DFT results

Q: What does DFT-LDA give for a 2D slab of ordered SnTe0.25S0.25Se0.5?
A: The ionization energy is 4.1 eV.

Q: What does LAK give for Ti3Co3GeSi2 (P-62m, #189)?
A: The DOS within ~0.4 eV of E_F is 0.628 states/eV per atom.